DFT results

[r2SCAN+U] CaMg24Zn3Ni4O32 (I4/mmm): shear modulus = 120 GPa, Young's modulus = 292 GPa